We ran r2SCAN+rVV10 on the RbBa₂Ca₂H₉(112̄3) surface (space group R3̄m, no. 166) and found that its VBM depth below vacuum is 4.5 eV. When MoO3 (Pnma) is measured, the ionisation energy is 9.5 eV. We ran r2SCAN on the α-MoO₃(010) surface and found that its VBM depth below vacuum is 8.9 eV. We ran r2SCAN on the AgInZrF₈(001) surface (space group P1̄, no. 2) and found that its VBM depth below vacuum is 7.5 eV. When the calcite-type FeBO₃(101̄4) surface is calculated with r2SCAN+U, the VBM depth below vacuum is 7.3 eV. We ran r2SCAN+rVV10 on the Cs₈PdI₆(111) surface (space group I4/mmm, no. 139) and found that its VBM depth below vacuum is 2.7 eV. We ran r2SCAN+rVV10 on the MgHgTe₂(011̄2) surface (space group R3̄m, no. 166) and found that its VBM depth below vacuum is 5.4 eV. When the NaYTe₂(0001) surface (space group R3̄m, no. 166) is calculated with r2SCAN+rVV10, the VBM depth below vacuum is 3.2 eV. We ran r2SCAN on the SrCa₂Ti₂O₇(100) surface (space group Cmc2₁, no. 36) and found that its VBM depth below vacuum is 4.7 eV. When the GaSe₂(010) surface (space group P1̄, no. 2) is calculated with r2SCAN+rVV10, the VBM depth below vacuum is 4.9 eV. We ran r2SCAN on the (100) surface of Ba3SnS5 (space group P4/ncc) and found that its VBM depth below vacuum is 4.6 eV. When the Sb(0001) surface (space group P3̄m1, no. 164) is calculated with r2SCAN+D4, the VBM depth below vacuum is 4.3 eV. When the Al₄Sb₃As(210) surface (space group Pmn2₁, no. 31) is calculated with r2SCAN+rVV10, the VBM depth below vacuum is 5.2 eV. We ran r2SCAN on the pyrite-type OsS₂(100) surface and found that its VBM depth below vacuum is 5.1 eV. When the Ca₃CrN₃(010) surface (space group Cmcm, no. 63) is calculated with r2SCAN, the VBM depth below vacuum is 1.6 eV. When the K₂CuHgInS₄(010) surface (space group C2/c, no. 15) is calculated with r2SCAN, the VBM depth below vacuum is 4.8 eV. When the Be₄BPS₄(010) surface (space group Pmn2₁, no. 31) is calculated with r2SCAN, the VBM depth below vacuum is 5.7 eV. When the Y₃NTe₃(111̄) surface (space group P2₁/c, no. 14) is calculated with r2SCAN+rVV10, the VBM depth below vacuum is 5.1 eV. When the BeCHF₂(0001) surface (space group P3̄m1, no. 164) is calculated with r2SCAN+rVV10, the VBM depth below vacuum is 4.8 eV. We ran r2SCAN on the Na₂BiSbO₆(100) surface (space group P2₁/c, no. 14) and found that its VBM depth below vacuum is 7.0 eV. We ran r2SCAN on the (102) surface of HgBe3Te4 (space group I-42m) and found that its VBM depth below vacuum is 5.5 eV. We ran r2SCAN on the (010) surface of Sc2S3 (space group Fddd) and found that its VBM depth below vacuum is 5.8 eV. We ran r2SCAN on the (100) surface of Ag2ZnO2 (space group P41212) and found that its VBM depth below vacuum is 4.9 eV. We ran r2SCAN on the (10-10) surface of ZnMoN2 (space group P63mc) and found that its VBM depth below vacuum is 3.7 eV. When the Nb₃Te₂Br₄(001) surface (space group P1̄, no. 2) is calculated with r2SCAN+D4, the VBM depth below vacuum is 5.2 eV.